Computed values

r2SCAN meta-GGA gives NiAuBi (F-43m) an absorption cross section per unit volume of a small sphere in water from 400 to 700 nm of 15 μm²/μm³ and an absorption cross section per unit volume of a small sphere in water from 700 to 1350 nm of 5.0 μm²/μm³.